First-principles data

- ZrMoO$_{4}$ in I4$_{1}$/amd: r²SCAN+U shear modulus μ 141 GPa, Young's modulus of elasticity 360 GPa, negative ratio of transverse to axial strain 0.28, calculated density 6.60 g/cm³, bulk modulus −V(∂P/∂V) 271 GPa, universal elastic anisotropy index 0.81
- ScFe$_{2}$RuC in P4/mmm: r2SCAN meta-GGA shear modulus μ 90.7 GPa, Young's modulus of elasticity 232 GPa, negative ratio of transverse to axial strain 0.28, calculated density 7.21 g/cm³, bulk modulus −V(∂P/∂V) 174 GPa, universal elastic anisotropy index 0.57